Q: What does PBE give for the (111) surface of Ni (Fm-3m) (8.1 Å film)?
A: The surface energy σ is 1.9 J m-2.
Experimentally, Ni (Fm-3m) has a mean surface energy of 2.28 J/m² (solid-vapor surface).

Q: What does r²SCAN+D4 give for the trigonal Al2NP (11-20) surface (No. 156) (5.2 Å slab) (remark: doubtful: it includes the strain energy of another functional's geometry)?
A: The surface energy σ is 0.9 J m-2.

Task: estimate the PBE result for the rhombohedral Al2PAs (11-20) surface (No. 160) (11.8 Å slab) (remark: doubtful: it includes the strain energy of another functional's geometry).
Answer: surface energy σ 0.8 J m-2

Q: What does LDA give for the rhombohedral In2CS (11-20) surface (No. 160) (5.8 Å slab) (remark: doubtful: it includes the strain energy of another functional's geometry)?
A: The surface energy σ is 1.1 J m-2.

Q: What does PBEsol give for the trigonal InGaSb2 (11-20) surface (No. 156) (8.9 Å slab)?
A: The surface energy σ is 0.4 J m-2.

Task: estimate the WC result for the orthorhombic Nb2AsP (0 1 0) surface (No. 44) (5.1 Å slab) (remark: doubtful: it includes the strain energy of another functional's geometry).
Answer: surface energy σ 2.7 J m-2

Task: estimate the PBEsol result for the trigonal InGaN2 (11-20) surface (No. 156) (10.1 Å slab).
Answer: surface energy σ 1.4 J m-2

Q: What does PET-OMat-S (machine-learned potential) give for the tetragonal YVAl6 (1 0 0) surface (No. 107) (4.0 Å slab)?
A: The surface energy σ is 1.3 J m-2.

Task: estimate the PBEsol result for the trigonal Cd2STe (11-20) surface (No. 156) (4.3 Å slab) (remark: doubtful: it includes the strain energy of another functional's geometry).
Answer: surface energy σ 0.2 J m-2

Q: What does PW91 give for the tetragonal CaBe2Ge2 (1 0 0) surface (No. 129) (4.0 Å slab) (remark: doubtful: it includes the strain energy of another functional's geometry)?
A: The surface energy σ is 0.9 J m-2.

Task: estimate the MACE-MPA-0 (machine-learned potential) result for the (1 1 0) facet of molybdenum (Mo) (19.8 Å slab).
Answer: surface energy σ 2.8 J m-2
Experimentally, Mo (bcc, Im-3m) has a mean surface energy of 2.2 J/m².

Q: What does PET-OMat-S (machine-learned potential) give for the orthorhombic AuCuSn2 (0 1 0) surface (No. 58) (14.4 Å slab)?
A: The surface energy σ is 0.6 J m-2.

Q: What does LDA give for the monoclinic Co2GeSi (0 0 1) surface (No. 4) (4.5 Å slab) (remark: doubtful: it includes the strain energy of another functional's geometry)?
A: The surface energy σ is 2.3 J m-2.

Q: What does SevenNet-l3i5 (machine-learned potential) give for the alpha-silver aluminium oxide (11-20) surface (7.2 Å slab)?
A: The surface energy σ is 1.1 J m-2.

Task: estimate the PET-MAD-S 1.6 (machine-learned potential) result for the monoclinic SnGe2Te3 (0 1 0) surface (No. 8) (6.4 Å slab).
Answer: surface energy σ 0.4 J m-2

Q: What does LDA give for the trigonal In3Al3P3Sb2As (10-10) surface (No. 157) (6.3 Å slab) (remark: doubtful: it includes the strain energy of another functional's geometry)?
A: The surface energy σ is 0.6 J m-2.

Q: What does PET-OMat-S (machine-learned potential) give for the tetragonal VNbO4 (1 0 0) surface (No. 119) (5.8 Å slab)?
A: The surface energy σ is 0.9 J m-2.

Q: What does PET-OMAD-S (machine-learned potential) give for the RuB2-type osmium diboride (1 0 0) surface (7.2 Å slab)?
A: The surface energy σ is 2.7 J m-2.

Q: What does vdW-DF-cx give for the (0 0 1) facet of cubic gallium(III) antimonide (GaSb) (No. 205) (11.3 Å slab) (remark: doubtful: it includes the strain energy of another functional's geometry)?
A: The surface energy σ is 0.5 J m-2.

Q: What does PBE give for the tetragonal Y2Sc2InN5 (1 1 0) surface (No. 139) (4.8 Å slab)?
A: The surface energy σ is 0.9 J m-2.

Task: estimate the RPBE result for the (010) surface of TaNbAsP (Pc) (14.3 Å film) (remark: doubtful: it includes the strain energy of another functional's geometry).
Answer: surface energy σ 1.7 J m-2

Task: estimate the PBE result for the B20 cobalt monosilicide (0 0 1) surface (No. 198) (6.6 Å slab) (remark: doubtful: it includes the strain energy of another functional's geometry).
Answer: surface energy σ 1.9 J m-2

Task: estimate the PBE result for the (11-20) surface of Mg4GaBi (R-3m) (7.0 Å film) (remark: doubtful: it includes the strain energy of another functional's geometry).
Answer: surface energy σ 0.7 J m-2

Q: What does PBE give for the (111) surface of Ag (Fm-3m) (4.8 Å film)?
A: The surface energy σ is 0.7 J m-2.
In the lab, Ag (Fm-3m) shows a mean surface energy of 1.14 J/m².